wurtzite cadmium selenide, on the lattice of CdS
functional: PBE+D3(BJ)
remark: without LO-TO splitting
highest zone-center phonon: 227 cm-1

WOSe (P-6m2), -4.5% uniaxial strain along [0001]
functional: rev-vdW-DF2
lattice constant a: 3.041 Å
lattice constant c: 11.32 Å
density: 10.21 g/cm³
mean distance to the nearest neighbour: 2.312 Å
shortest distance from W to its first shell of neighbours: 2.120 Å
longest distance from W to its first shell of neighbours: 2.504 Å